| Formula | Symmetry | Case | Functional | Result |
|---|---|---|---|---|
| KAg2AsO4 | I-42m | +3% uniaxial strain along [110] | HSE06@PBE | calculated Eg^dir 2.674 eV |
| orthorhombic ZnSiPSb | Pmm2 | - | revPBE | avg. Fermi velocity vF 3.104 10⁵ m/s |